The (100) surface plane of CaGe2Rh2 (P4/nmm, no. 129) (thickness t = 6.3 Å) was studied in DFT-PBEsol, where its mean density of states in a window of roughly ±0.2 eV centred on EF equals 0.525 states/eV per atom.

Within HISS+SOC, the (100) surface plane of Cu3Pd (I4/mmm, no. 139) (thickness t = 3.7 Å) (remark: doubtful: the k-mesh, or the interpolation on it, may be too coarse) is found to have a mean density of states in a window of roughly ±0.2 eV centred on EF of 0.353 states/eV per atom.

Within hybrid DFT (HSE06), La2Y3 (R-3m, no. 166) is found to have a mean density of states in a window of roughly ±0.2 eV centred on EF of 1.007 states/eV per atom.

The (010) surface plane of Cd5HgO6 (C2/m, no. 12) (thickness t = 15.0 Å) was studied in DFT (r2SCAN), where its mean density of states in a window of roughly ±0.2 eV centred on EF equals 0.141 states/eV per atom.

Within hybrid DFT (HSE06), the (100) surface of Hf2RuGe2 (P4/mbm) (9.6 Å film) is found to have a mean density of states in a window of roughly ±0.2 eV centred on EF of 0.485 states/eV per atom.

The (110) surface of HfTi2C2N (I4mm) (4.4 Å film) was studied in MS-PBEl, where its mean density of states in a window of roughly ±0.2 eV centred on EF equals 0.281 states/eV per atom.

Within hybrid DFT (HSE06), PdV2 (P4/nmm, no. 129) is found to have a mean density of states in a window of roughly ±0.2 eV centred on EF of 0.634 states/eV per atom.

The (010) surface plane of La3PSe2 (C2/m, no. 12) (thickness t = 12.7 Å) was studied in HSE12s, where its mean density of states in a window of roughly ±0.2 eV centred on EF equals 0.435 states/eV per atom.

Within DFT (LDA), Au5Ta (C2/m, no. 12) is found to have a mean density of states in a window of roughly ±0.2 eV centred on EF of 0.460 states/eV per atom.

A (11-20) film of Ag3Al (about 9 Å thick) was studied in DFT (LDA), where its mean density of states in a window of roughly ±0.2 eV centred on EF equals 0.321 states/eV per atom.

Within WC, the (11-20) surface plane of Ag6Cu (R-3m, no. 166) (thickness t = 7.1 Å) is found to have a mean density of states in a window of roughly ±0.2 eV centred on EF of 0.284 states/eV per atom.

Within DFT-PBEsol, the (11-20) surface plane of AuLa2Si2Zn (P-6m2, no. 187) (thickness t = 4.3 Å) is found to have a mean density of states in a window of roughly ±0.2 eV centred on EF of 0.873 states/eV per atom.

Within r²SCAN+D3(BJ)-ATM, the (100) surface plane of BaPd2Sn2 (P4/nmm, no. 129) (thickness t = 4.7 Å) is found to have a mean density of states in a window of roughly ±0.2 eV centred on EF of 0.598 states/eV per atom.

Within hybrid DFT (HSE06), the (110) surface of FePd2Au (P4/mmm) (5.9 Å film) is found to have a mean density of states in a window of roughly ±0.2 eV centred on EF of 0.233 states/eV per atom and a spin polarization near EF of -8.36 %.

The (001) surface of YPo (Fm-3m) (9.4 Å film) was studied in TM, where its mean density of states in a window of roughly ±0.2 eV centred on EF equals 0.562 states/eV per atom.

Within DFT-PBEsol, the (010) surface plane of ordered Zr0.5Ti0.5Si2 (P-1, no. 2) (thickness t = 10.0 Å) is found to have a mean density of states in a window of roughly ±0.2 eV centred on EF of 0.503 states/eV per atom.

Within DFT (r2SCAN), a (101) film of Ta4GeSi (about 8 Å thick, with Ti for the outermost Ge) is found to have a mean density of states in a window of roughly ±0.2 eV centred on EF of 0.634 states/eV per atom.

Within DFT (r2SCAN), the (11-20) surface plane of FeNi3 (R-3m, no. 166) (thickness t = 6.2 Å) is found to have a mean density of states in a window of roughly ±0.2 eV centred on EF of 0.934 states/eV per atom, a spin polarization near EF of -74.15 % and a largest atomic spin magnetic moment of 3.266 μ_B.

Within DFT (LDA), the (110) surface plane of Bi4SY5 (I4/m, no. 87) (thickness t = 6.8 Å) is found to have a mean density of states in a window of roughly ±0.2 eV centred on EF of 0.448 states/eV per atom.

Ta4WCr (P4/mmm) was studied in OFR2, where its mean density of states in a window of roughly ±0.2 eV centred on EF equals 1.068 states/eV per atom.

AlRuZr (Cmcm, no. 63) was studied in optB88-vdW, where its mean density of states in a window of roughly ±0.2 eV centred on EF equals 0.580 states/eV per atom.

The (001) surface plane of LaRuSn (C2/m, no. 12) (thickness t = 5.0 Å) was studied in BLYP, where its mean density of states in a window of roughly ±0.2 eV centred on EF equals 0.351 states/eV per atom.

Within DFT (r2SCAN), the (110) surface plane of CoNbTa (Fmmm, no. 69) (thickness t = 6.4 Å) is found to have a mean density of states in a window of roughly ±0.2 eV centred on EF of 1.052 states/eV per atom.

The (010) surface plane of Al2Ca3Ga4 (C2/m, no. 12) (thickness t = 6.6 Å) was studied in DFT (r2SCAN), where its mean density of states in a window of roughly ±0.2 eV centred on EF equals 0.488 states/eV per atom.